Simulation summary

[r2SCAN+U] rhombohedral Co3TeO8 (space group R-3m): site-projected magnetic moment of Co = 0.17 μ_B
[r2SCAN+rVV10] rhombohedral TiV3Te8 (space group R-3m): site-projected magnetic moment of Ti = 0.15 μ_B, site-projected magnetic moment of V = 1.58 μ_B
[r2SCAN+U] monoclinic Sr2CrAmO6 (space group P21/c): site-projected magnetic moment of Cr = 2.33 μ_B, site-projected magnetic moment of Am = 4.08 μ_B
[r2SCAN+U+rVV10] CuVCl4 (space group P2/m): site-projected magnetic moment of Cu = -0.37 μ_B, site-projected magnetic moment of V = 2.19 μ_B
[r2SCAN+U] rhombohedral MnMoF6 (space group R-3): site-projected magnetic moment of Mn = 4.26 μ_B, site-projected magnetic moment of Mo = -1.10 μ_B
[r2SCAN+U+rVV10] Cu2AsF6 (space group C2/c): site-projected magnetic moment of Cu = 0.42 μ_B
[DFT (r2SCAN)] ZrMnAs2 (space group P4/nmm): site-projected magnetic moment of Zr = -0.05 μ_B, site-projected magnetic moment of Mn = 3.47 μ_B
[DFT (r2SCAN)] VNi6Pd (space group P4/mmm): site-projected magnetic moment of V = -0.44 μ_B, site-projected magnetic moment of Pd = 0.10 μ_B
[DFT (r2SCAN)] hexagonal LaPt2 (space group P6/mmm): site-projected magnetic moment of Pt = 0.14 μ_B
[r2SCAN+U] monoclinic MnV5O12 (space group C2): site-projected magnetic moment of Mn = 4.08 μ_B
[r2SCAN+U] trigonal LiMnFeF6 (space group P321): site-projected magnetic moment of Mn = 4.21 μ_B, site-projected magnetic moment of Fe = -4.06 μ_B
[r2SCAN+U] LuCuB5O10 (space group Ibam): site-projected magnetic moment of Cu = 0.74 μ_B
[DFT (r2SCAN)] rhombohedral CoPd5 (space group R32): site-projected magnetic moment of Co = 2.41 μ_B
[DFT (r2SCAN)] trigonal CsEu(SO4)2 (space group P-3): site-projected magnetic moment of Eu = 5.98 μ_B
[DFT (r2SCAN)] tetragonal V3CrCo12 (space group P4/mmm): site-projected magnetic moment of Cr = -2.65 μ_B
[r2SCAN+rVV10] triclinic C14H26NiO6 (space group P-1): site-projected magnetic moment of Ni = 1.66 μ_B